{"compound": "GaF3(01-12) at its sixfold site", "system": "ligand transfer F* + TiCl4 → Cl* + TiFCl3, which hands Cl to a top Ga atom (originally bonded to 6 F), 2.01 nm² cell", "method": "r2SCAN+rVV10", "d_Cl-Ga (new bond, product) [Å]": 2.29}